Computed values

Tl$_2$U$_3$OsO$_{12}$ in Cm | DFT (r2SCAN) | number of 5f electrons per uranium atom in filled states: 2.5 | occupied U 5f band center relative to the Fermi level: -3.16 eV | number of 5d electrons per osmium atom in filled states: 5.1 | occupied Os 5d band center relative to the Fermi level: -5.04 eV | number of 2p electrons per oxygen atom in filled states: 4.6 | occupied O 2p band center relative to the Fermi level: -3.91 eV
C$_8$H$_7$NO$_2$ in P2$_1$ | r²SCAN+rVV10 | number of 2p electrons per nitrogen atom in filled states: 3.6 | band center ε_2p − E$_{VBM}$ of occupied N states: -6.17 eV
YRuGa$_4$ in Pmma | DFT (r2SCAN) | number of 4p electrons per gallium atom in filled states: 2.0 | occupied Ga 4p band center relative to the Fermi level: -3.44 eV
Hf$_6$RuIn$_2$ in P$\bar{6}$2m | DFT (r2SCAN) | number of 5p electrons per indium atom in filled states: 2.5 | occupied In 5p band center relative to the Fermi level: -2.48 eV
C12H12Cl6Cu2Zr in P21/m | r²SCAN+rVV10 | number of 4d electrons per zirconium atom in filled states: 2.4 | number of 3d electrons per copper atom in filled states: 9.7 | band center ε_3d − E$_{VBM}$ of occupied Cu states: -0.89 eV | number of 2p electrons per carbon atom in filled states: 3.1 | number of 1s electrons per hydrogen atom in filled states: 0.7 | band center ε_1s − E$_{VBM}$ of occupied H states: -5.90 eV
K6Si2OS6 in P21/c | r²SCAN+rVV10 | number of 3p electrons per sulfur atom in filled states: 5.0 | band center ε_3p − E$_{VBM}$ of occupied S states: -1.16 eV
Fe2Cr3O12 in Pbcn | r²SCAN+U | number of 3d electrons per iron atom in filled states: 5.5 | band center ε_3d − E$_{VBM}$ of occupied Fe states: -5.61 eV | number of 3d electrons per chromium atom in filled states: 3.9 | band center ε_3d − E$_{VBM}$ of occupied Cr states: -3.73 eV | number of 2p electrons per oxygen atom in filled states: 4.7 | band center ε_2p − E$_{VBM}$ of occupied O states: -2.30 eV
PuGa3 in R-3m | DFT (r2SCAN) | number of 4p electrons per gallium atom in filled states: 1.8 | occupied Ga 4p band center relative to the Fermi level: -2.94 eV
Cr3AlC in Pm-3m | DFT (r2SCAN) | number of 3d electrons per chromium atom in filled states: 5.1 | occupied Cr 3d band center relative to the Fermi level: -2.23 eV | number of 3p electrons per aluminum atom in filled states: 2.3 | occupied Al 3p band center relative to the Fermi level: -2.94 eV | number of 2p electrons per carbon atom in filled states: 3.3 | occupied C 2p band center relative to the Fermi level: -4.82 eV
GdNiSb2 in P4/nmm | DFT (r2SCAN) | number of 5s electrons per antimony atom in filled states: 1.6 | occupied Sb 5s band center relative to the Fermi level: -9.73 eV | number of 5p electrons per antimony atom in filled states: 3.5 | occupied Sb 5p band center relative to the Fermi level: -3.30 eV
Chevrel-phase ErMo$_6$Se$_8$ | DFT (r2SCAN) | number of 5d electrons per erbium atom in filled states: 1.7 | number of 4d electrons per molybdenum atom in filled states: 5.2 | occupied Mo 4d band center relative to the Fermi level: -2.47 eV | number of 4p electrons per selenium atom in filled states: 4.4 | occupied Se 4p band center relative to the Fermi level: -3.59 eV
CrIrPd$_2$ in P4/mmm | DFT (r2SCAN) | number of 3d electrons per chromium atom in filled states: 4.9 | occupied Cr 3d band center relative to the Fermi level: -2.18 eV | number of 5d electrons per iridium atom in filled states: 8.0 | occupied Ir 5d band center relative to the Fermi level: -2.74 eV | number of 4d electrons per palladium atom in filled states: 9.2 | occupied Pd 4d band center relative to the Fermi level: -3.46 eV
BaGa$_4$Al$_3$ in P4/mmm | DFT (r2SCAN) | number of 3p electrons per aluminum atom in filled states: 2.2 | occupied Al 3p band center relative to the Fermi level: -3.47 eV
Cr2CoIr in P4/mmm | DFT (r2SCAN) | number of 3d electrons per chromium atom in filled states: 5.0 | occupied Cr 3d band center relative to the Fermi level: -2.03 eV | number of 3d electrons per cobalt atom in filled states: 7.7 | occupied Co 3d band center relative to the Fermi level: -2.24 eV | number of 5d electrons per iridium atom in filled states: 8.0 | occupied Ir 5d band center relative to the Fermi level: -3.38 eV
CeAg3Br2Cl6 in C2/m, no. 12 | r²SCAN+rVV10 | number of 4d electrons per silver atom in filled states: 9.8 | occupied Ag 4d band center relative to the Fermi level: -2.71 eV | number of 5d electrons per cerium atom in filled states: 1.9 | number of 4f electrons per cerium atom in filled states: 1.0 | occupied Ce 4f band center relative to the Fermi level: -1.80 eV | number of 4p electrons per bromine atom in filled states: 5.4
In3VF6 in Pnnm | r²SCAN+U | number of 5s electrons per indium atom in filled states: 1.6 | band center ε_5s − E$_{VBM}$ of occupied In states: -2.63 eV | number of 5p electrons per indium atom in filled states: 0.7 | band center ε_5p − E$_{VBM}$ of occupied In states: -3.63 eV | number of 3d electrons per vanadium atom in filled states: 2.9 | band center ε_3d − E$_{VBM}$ of occupied V states: -2.81 eV
MgAu$_2$Bi in P4/mmm | DFT (r2SCAN) | number of 5d electrons per gold atom in filled states: 9.8 | occupied Au 5d band center relative to the Fermi level: -4.77 eV | number of 6s electrons per bismuth atom in filled states: 2.0 | occupied Bi 6s band center relative to the Fermi level: -10.95 eV | number of 6p electrons per bismuth atom in filled states: 3.4 | occupied Bi 6p band center relative to the Fermi level: -3.31 eV
ordered BaZr$_{0.5}$Ti$_{0.5}$O$_3$ in Fm$\bar{3}$m | DFT (r2SCAN) | number of 5p electrons per barium atom in filled states: 5.9 | band center ε_5p − E$_{VBM}$ of occupied Ba states: -10.33 eV | number of 4d electrons per zirconium atom in filled states: 1.9 | band center ε_4d − E$_{VBM}$ of occupied Zr states: -2.84 eV | number of 3d electrons per titanium atom in filled states: 2.0 | band center ε_3d − E$_{VBM}$ of occupied Ti states: -2.87 eV
TiZnGa$_2$ in P4/mmm | DFT (r2SCAN) | number of 3d electrons per titanium atom in filled states: 3.2 | occupied Ti 3d band center relative to the Fermi level: -2.00 eV | number of 3d electrons per zinc atom in filled states: 9.9 | occupied Zn 3d band center relative to the Fermi level: -7.98 eV | number of 4s electrons per gallium atom in filled states: 1.2 | occupied Ga 4s band center relative to the Fermi level: -7.23 eV
Sr$_2$RhTaO$_6$ in Fm$\bar{3}$m | DFT (r2SCAN) | number of 4d electrons per rhodium atom in filled states: 7.2 | band center ε_4d − E$_{VBM}$ of occupied Rh states: -2.77 eV | number of 5d electrons per tantalum atom in filled states: 2.5 | band center ε_5d − E$_{VBM}$ of occupied Ta states: -5.33 eV | number of 2p electrons per oxygen atom in filled states: 5.1 | band center ε_2p − E$_{VBM}$ of occupied O states: -3.97 eV
Sc12MgAl3 in P4/mmm | DFT (r2SCAN) | number of 3d electrons per scandium atom in filled states: 1.9 | occupied Sc 3d band center relative to the Fermi level: -1.01 eV | number of 3p electrons per aluminum atom in filled states: 2.8 | occupied Al 3p band center relative to the Fermi level: -1.81 eV
HfZrZn in Fmmm | DFT (r2SCAN) | number of 5d electrons per hafnium atom in filled states: 3.2 | occupied Hf 5d band center relative to the Fermi level: -1.30 eV | number of 4d electrons per zirconium atom in filled states: 3.3 | occupied Zr 4d band center relative to the Fermi level: -1.30 eV | number of 3d electrons per zinc atom in filled states: 9.9 | occupied Zn 3d band center relative to the Fermi level: -7.27 eV
SrGaOsO$_6$ in P312 | DFT (r2SCAN) | number of 4s electrons per gallium atom in filled states: 0.5 | band center ε_4s − E$_{VBM}$ of occupied Ga states: -6.50 eV | number of 4p electrons per gallium atom in filled states: 0.6 | band center ε_4p − E$_{VBM}$ of occupied Ga states: -5.15 eV | number of 5d electrons per osmium atom in filled states: 4.8 | band center ε_5d − E$_{VBM}$ of occupied Os states: -6.24 eV
SrMn$_2$PN$_2$ in P2$_1$ | DFT (r2SCAN) | number of 3d electrons per manganese atom in filled states: 5.6 | occupied Mn 3d band center relative to the Fermi level: -3.07 eV | number of 3p electrons per phosphorus atom in filled states: 3.9 | occupied P 3p band center relative to the Fermi level: -3.75 eV | number of 2p electrons per nitrogen atom in filled states: 4.2 | occupied N 2p band center relative to the Fermi level: -4.16 eV